Simulation summary

Q: What does DFT (r2SCAN) give for the tetragonal Cs₂VF₄(001) surface in I4/mmm (7.3 Å film) (remark: not the ground state)?
A: The largest atomic spin magnetic moment is 2.412 μB.

Q: What does DFT (r2SCAN) give for a Zn atom occupying a Cu lattice site (next to 3 In and 6 Y) in trigonal YCuIn in P31m (1 in 9) (remark: doubtful: the k-mesh, or the interpolation on it, may be too coarse)?
A: The unit cell dimension a is 7.389 Å and the c lattice constant is 4.010 Å.

Q: What does DFT (r2SCAN) give for the cubic TaNbWRu(110) surface in F-43m (9.0 Å film)?
A: The work function Φ is 4.62 eV.

Task: estimate the DFT (r2SCAN) result for a neutral H interstitial defect in triclinic Pd₄Au₂Ag in P1 (28-atom cell, from the pure elements).
Answer: ΔE_f -0.13 eV

Q: What does DFT (r2SCAN) give for a neutral missing Sc atom (site 2 of 2) in monoclinic MgSc₂TaN₄ in P2/m (32-atom cell, from the pure elements)?
A: The ΔE_f is 5.22 eV.

Task: estimate the r²SCAN+rVV10 result for an atomically thin sheet of trigonal SnSiTe₃ in P-31m (2 layers).
Answer: N(E) within ~0.2 eV of E_F 0.349 states/eV per atom

Task: estimate the DFT-PBEsol result for the (110) surface of VRu2Zn in Fm-3m (6.3 Å film).
Answer: work function Φ 4.81 eV

Q: What does hybrid DFT (HSE06) give for a (110) film of Fe5CoNi4 (about 8 Å thick ({310} on the underlying tetragonal axes), with Pd for the outermost Fe)?
A: The largest atomic spin magnetic moment is 3.376 μB.

Measurements on UPtGa5 (P4/mmm) find a = 4.341, c = 6.813 Å (HoGa5Co type).
Task: estimate the DFT-PBEsol result for tetragonal UPtGa₅ in P4/mmm (remark: not the ground state).
Answer: unit cell dimension a 4.293 Å and c lattice constant 6.730 Å

Q: What does r²SCAN+D3(BJ) give for hexagonal Y₄GaN₃ in P6₃/mmc?
A: The N(E) within ~0.4 eV of E_F is 0.238 states/eV per atom.

Task: estimate the r²SCAN+rVV10 result for a Co atom occupying a Ti lattice site in α-PbO2-type titanium dioxide (25% Co) (remark: doubtful: the run may have ended in a false, metastable or unconverged electronic or spin state).
Answer: total magnetic moment per cell 5 μB and largest atomic spin magnetic moment 3.166 μB

Task: estimate the PET-OMat-S (machine-learned potential) result for La2RhCo3As4 in P-4m2.
Answer: G_Hill 56.65 GPa, Hill-averaged Young's modulus 146.8 GPa, C11 188.9 GPa, C12 69.33 GPa, C13 92.15 GPa and C33 193.3 GPa

Task: estimate the DFT (r2SCAN) result for Ti substituting for Mn in B2 MnPd in Pm-3m (1 in 16) (remark: not the ground state).
Answer: N(E) within ~0.4 eV of E_F 0.489 states/eV per atom, electron spin polarization in an energy window around E_F -27.82 %, total magnetic moment per cell 68.57 μB and largest atomic spin magnetic moment 4.281 μB

Q: What does DFT (r2SCAN) give for a neutral missing Ag atom (site 3 of 3) in orthorhombic La₄PdAg₃ in Pmm2 (32-atom cell)?
A: The average nearest-neighbor outward relaxation at the defect site is -0.024 Å and the maximum change in position of a host atom is 0.095 Å.

Q: What does DFT-PBEsol give for the tetragonal Ag₂Sn(100) surface in I4/mmm (9.1 Å film)?
A: The work function Φ is 4.18 eV.

Task: estimate the DFT (r2SCAN) result for Sr2MgGa3Al4 in C222.
Answer: N(E) within ~0.4 eV of E_F 0.240 states/eV per atom